harmonic transition-state theory on rev-vdW-DF2 predicts that H₂(ads) → 2 H(ads) on Ru(0001) covered with 5.9 C₂H₅ nm⁻² (in-plane cell area 1.02 nm²) (remark: this method missed its lab check on clean surfaces' barriers; any barrier to entering the layer is left out; no saddle, as the path falls straight to the products) has a log10 γ (reaction probability per gas-phase collision with the surface, no blocking by the layer, 300 °C) of -0.3.
harmonic transition-state theory on RPBE//rev-vdW-DF2 predicts that breakdown of Mo(CO)₆* into Mo(CO)₅* and CO* on an Mo(321) surface carrying a preadsorbed H layer of 10.8 atoms per nm² (in-plane cell area 1.67 nm²) (remark: the saddle has no imaginary mode on a rigid slab; may be too fast, as any rise to the separated fragments isn't counted) has a log10 γ (reaction probability per gas-phase collision with the surface, no blocking by the layer, 300 °C) of -3.9.
harmonic transition-state theory on rev-vdW-DF2 gives the reaction HCOOH* → HCO* + OH* on Rh(111) precovered with 2.5 Me-amd per nm² (1.57 nm² cell, Me-amd: N,N'-dimethylacetamidinate) (remark: this method missed its lab check on clean surfaces' barriers; the barrier may be too high, as the path starts above the reactants' lowest state; any barrier to entering the layer is left out) a log10 γ (reaction probability per gas-phase collision with the surface, no blocking by the layer, 300 °C) of -1.4.
harmonic transition-state theory on r2SCAN+rVV10//rev-vdW-DF2 gives the reaction Ir(CH2CHCHCH2)(Cp)* → Ir(CH2CHCCH2)(Cp)* + H* on Ir(111) precovered with 7.4 O per nm² (1.61 nm² cell) (remark: the same calculation in rev-vdW-DF2 missed its lab check on clean surfaces' barriers; any barrier to entering the layer is left out; may be too fast, as any rise to the separated fragments isn't counted) a log10 γ (reaction probability per gas-phase collision with the surface, no blocking by the layer, 300 °C) of 0.0.
harmonic transition-state theory on optB88-vdW//rev-vdW-DF2 gives the reaction SiHCl3* → SiHCl2* + Cl* on Co/Si-terminated CoSi(100) precovered with 1.9 (Cp) per nm² (1.56 nm² cell) (remark: the same calculation in rev-vdW-DF2 missed its lab check on clean surfaces' barriers; any barrier to entering the layer is left out; DFT didn't follow the whole path) a log10 γ (reaction probability per gas-phase collision with the surface, no blocking by the layer, 300 °C) of -0.3.
harmonic transition-state theory on r2SCAN+rVV10//rev-vdW-DF2 predicts that SiH₂I₂* → SiHI₂* + H* on F-precovered, Si-terminated tetragonal MoSi₂(112) (14.5 F/nm²) (in-plane cell area 1.24 nm²) (remark: the same calculation in rev-vdW-DF2 missed its lab check on clean surfaces' barriers; the layer has a lower arrangement that the search missed; the surface itself rearranges; the layer rearranges into a higher form than its reference, and a lower one may exist; may include a further rebuilding of the surface) has a log10 γ (reaction probability per gas-phase collision with the surface, no blocking by the layer, 300 °C) of -11.2.